DFT results

r2SCAN ΔSCF predicts that an O atom (neighbours In at 2.12 Å (which has 4 O), Ga at 2.12 Å (6 O), In at 2.13 Å (6 O), In at 2.42 Å (6 O); 2.21 Å from the defect) at an O vacancy (charge +2; the missing O was bonded to 3 In and 1 Ga; nearest metals In at 2.1 Å, Ga at 2.3 Å, In at 2.5 Å, In at 3.0 Å and Ga at 3.3 Å) in amorphous-phase InGaZnO₄ (remark: not checked against measurements; a learned potential made the glass; includes a lasting rearrangement of the glass; without the cell's charged background, about 0.2 eV higher per unit of positive charge) has a core-electron binding energy shift ΔCEBE of O 1s from the O mean in the defect-free film of 0.05 eV. r2SCAN ΔSCF on r2SCAN+rVV10 geometries predicts that an O atom (in C6H15HfO3; bonded to C and Hf; one of 2 alike) of the adsorbed product of the step O-Hf(OiPr)3* + H2O → O-Hf(OH)(OiPr)2* + iPrOH (earlier: Hf(OiPr)4 monomer binds at O-H and loses OiPr as iPrOH) on α-cristobalite SiO₂(101) surface with 4.9 single silanol groups per nm² (coverage 0.61 × 10¹⁴ cm⁻²) (remark: not checked against measurements; the product may have lower forms) has a core-level O 1s binding-energy shift (relative to O bonded to C and Hf in gaseous Hf(OiPr)4) of 0.43 eV, an initial-state part of the O 1s shift (relative to O bonded to C and Hf in gaseous Hf(OiPr)4) of 0.94 eV and a final-state (screening) part of the O 1s shift (relative to O bonded to C and Hf in gaseous Hf(OiPr)4) of -0.51 eV. r2SCAN ΔSCF gives palladium replacing aluminum (Pd_Al) in α-Al₂O₃ (charge +1, atom: O with 3 Al at 1.89 to 2.04 Å and 1 Pd at 1.99 Å, 2.0 Å from the defect) (remark: such values missed their lab check) an O 1s BE shift vs. pristine crystal of 0.72 eV, an O 1s initial-state CLS vs. defect-free bulk of 1.59 eV and a ΔEB(O 1s) due to final-state effects (vs. the pristine host) of -0.87 eV. LAK ΔSCF on r2SCAN geometries gives an O atom (neighbours Ga at 1.80 Å (which has 4 O), Ga at 1.87 Å (4 O), Ga at 1.93 Å (4 O); 2.11 Å from the defect) at an O vacancy holding one H (charge -1; as H on metal; the missing O was bonded to 3 Ga; nearest metals Ga at 1.6 Å, Ga at 1.9 Å, Ga at 2.4 Å, Ga at 3.2 Å and Ga at 3.5 Å) in amorphous-phase Ga₂O₃ (remark: not checked against measurements; a learned potential made the glass; metals trap two of the electrons, and in HSE06 such forms are almost never as stable as charge +1; without the cell's charged background, about 0.2 eV higher per unit of positive charge) a core-electron binding energy shift ΔCEBE of O 1s from the O mean in the defect-free film of 0.07 eV.